Simulation summary

HSE gives the Mg–N complex (Mg_{Hf}–N_{O}) in orthorhombic HfO2 (Pca21) (charge +2, spin 1/2, on the O site with 3 Hf at a mean 2.10 Å, about C1 symmetry, nucleus: O with 4 Hf at 2.10 to 2.34 Å, 3.63 Å from the atom with the most spin) (remark: the electron may be partly the host's own) a ¹⁷O HFC principal value A_ii (lowest in magnitude) of -1.43 MHz, an intermediate-magnitude principal value of the ¹⁷O hyperfine tensor of -1.46 MHz, a largest-magnitude principal value of the ¹⁷O hyperfine tensor of -5.62 MHz and a core-polarization contribution to the ¹⁷O isotropic hyperfine coupling constant of 0.97 MHz.
HSE predicts that the C–Ga complex (C_{Al}–Ga_{Al}) in α-Al2O3 (R-3c) (charge +2, spin 1/2, about C1 symmetry, nucleus: O with 4 Al at 1.88 to 2.04 Å, 2.43 Å from the atom with the most spin) has a ¹⁷O HFC principal value A_ii (lowest in magnitude) of 3.60 MHz, an intermediate-magnitude principal value of the ¹⁷O hyperfine tensor of 3.74 MHz, a largest-magnitude principal value of the ¹⁷O hyperfine tensor of -82.5 MHz and a core-polarization contribution to the ¹⁷O isotropic hyperfine coupling constant of 23.9 MHz.